Computed values

At the r2SCAN meta-GGA level, the (11-20) surface plane of hexagonal CaLaPt4In2 (space group P-6m2, hexagonal) (11.5 Å thick film) shows a density of states N(E) averaged over approximately EF ± 0.2 eV of 0.389 states/eV per atom.
According to HSE06 hybrid DFT, the (010) surface of Ga2Al3P3Sb2 (space group Imm2) (10.1 Å film) has an ionization potential of 5.1 eV.
According to HSE06 hybrid DFT, the (100) surface plane of orthorhombic ordered Cd0.8Hg0.2S0.8Se0.2 (space group Imm2, orthorhombic) (8.3 Å thick film) has an ionization potential of 6.3 eV.
According to HSE06 hybrid DFT, the (101) surface plane of tetragonal SrRh2Sn2 (space group I4/mmm, tetragonal) (12.3 Å thick film) (remark: doubtful: it includes the strain energy of another functional's geometry) has a surface energy σ of 1.2 J/m².
At the r2SCAN meta-GGA level, a thin film exposing the (010) face of FeCoSi (ca. 7 Å thick, outermost cobalt exchanged for rhodium) (remark: doubtful) shows a density of states N(E) averaged over approximately EF ± 0.2 eV of 0.421 states/eV per atom, a spin polarisation in the vicinity of the Fermi level of -37.33 % and a max. atomic spin moment ms of 2.980 μ_B.
At the r2SCAN meta-GGA level, monoclinic ReOF2 (space group C2/m, monoclinic) (remark: doubtful: it includes the strain energy of another functional's geometry) shows a formation energy of -2.0 eV atom⁻¹.
According to HSE06 hybrid DFT, a neutral Al vacancy (VAl) (site 2 of 5) in orthorhombic Pt3NiCuAl7 (space group Amm2, orthorhombic) (relative to the pure elements, supercell of 24 atoms) (remark: doubtful: it includes the strain energy of another functional's geometry) has a defect formation energy of 2.6 eV.
According to WC, Sc incorporated on the Ca sublattice (ScCa) in orthorhombic Ca2NbNi3As4 (space group C222, orthorhombic) (site fraction 1/6) has a density of states N(E) averaged over approximately EF ± 0.4 eV of 0.512 states/eV per atom.
According to GGA-PBEsol, Au incorporated on the Ag sublattice (AuAg) in tetragonal HfPd6Ag (space group P4/mmm, tetragonal) (site fraction 1/4) has a density of states N(E) averaged over approximately EF ± 0.4 eV of 0.803 states/eV per atom.
At the GGA-PBEsol level, neutral interstitial As (As_i) in rhombohedral ordered In0.25Ga0.75P0.5As0.5 (space group R3m, rhombohedral) (relative to the pure elements, supercell of 48 atoms) shows a defect formation energy of 2.7 eV.
According to GGA-PBEsol, tetragonal TaCo5Cu2 (space group I4/mmm, tetragonal) (remark: doubtful: it relaxed to a cell whose proportions differ from the given one's by over 8%) has a density of states N(E) averaged over approximately EF ± 0.4 eV of 1.267 states/eV per atom, a spin polarisation in the vicinity of the Fermi level of -46.42 % and a max. atomic spin moment ms of 1.103 μ_B.
According to GGA-PBEsol, Mn substituting for Cd in CdCN2 (space group R-3m) (25% Mn) has a total spin moment ms of the cell of 5 μ_B and a max. atomic spin moment ms of 4.269 μ_B.
At the SevenNet-0 (machine-learned potential) level, triclinic Nb5Pt (space group P-1, triclinic) shows a VRH shear modulus G of 12.50 GPa, a Hill-averaged Young's modulus of 36.68 GPa, a ν (Hill average) of 0.468, a polycrystalline longitudinal elastic wave velocity vl of 4.481 km/s, a transverse elastic wave velocity in the polycrystal of 1.105 km/s and a θD from the mean sound velocity of 143.8 K.
At the r2SCAN+rVV10 level, triclinic PbBiAsO5 (space group P-1, triclinic) shows a formation energy of -1.5 eV atom⁻¹.
According to rMS-RPBEl, rhombohedral MgHf3N (space group R-3m, rhombohedral) has a calculated band gap Eg of 0.0 eV.
At the r2SCAN meta-GGA level, tetragonal RhCu4Zn5 (space group P4/mmm, tetragonal) shows a lattice parameter a of 2.972 Å, a lattice constant c of 14.29 Å, a ρ of 8.998 g cm⁻³, an average nearest-neighbor distance ⟨dNN⟩ of 2.535 Å and a closest atom–atom distance of 2.523 Å.
At the PET-OMat-S (machine-learned potential) level, LaCoPdP2 (space group P4/nmm) shows a formation energy of -1.1 eV atom⁻¹.
At the r2SCAN meta-GGA level, a neutral Pt vacancy (VPt) (4-fold site) in tetragonal Sr2Pt3PdAl4 (space group P-4m2, tetragonal) (30 atoms/cell) shows an average displacement of first-nearest-neighbor atoms away from the defect site of -0.094 Å and a max. displacement of host atoms of 0.124 Å.
According to r2SCAN meta-GGA, Pt substituting for Cu (site 2 of 2) in Cu2ZnGeTe4 (space group I-4) (1 in 8) has an energy of substitution of 0.5 eV.
According to r2SCAN meta-GGA, a neutral Al vacancy (VAl) (next to 4 Al, 6 Cu and 2 Zr) in monoclinic ZrCu7Al5 (space group Cm, monoclinic) (relative to the pure elements, supercell of 26 atoms) has a defect formation energy of 2.4 eV.
At the DFT-LDA level, neutral interstitial Bi (Bi_i) in trigonal ZnBi2O6 (space group P-31m, trigonal) (relative to the pure elements, supercell of 27 atoms) (remark: doubtful: it includes the strain energy of another functional's geometry) shows a defect formation energy of -3.7 eV.
At the B1WC level, a neutral I vacancy (site 2 of 2) in Na2LaTlI6 (space group R3) (30-atom cell) shows a calculated width of the largest electronic gap close to EF of 2.416 eV, a calculated gap between the highest occupied and lowest unoccupied levels of 1.318 eV, a total spin moment ms of the cell of 1 μ_B and a max. atomic spin moment ms of 0.151 μ_B.
At the HSE06 hybrid DFT level, beta′-Mg9Si5 shows a density of states N(E) averaged over approximately EF ± 0.4 eV of 0.044 states/eV per atom.
According to HSE06 hybrid DFT, Ca3Ag2Ge4 (space group C2/m) has a density of states N(E) averaged over approximately EF ± 0.4 eV of 0.282 states/eV per atom.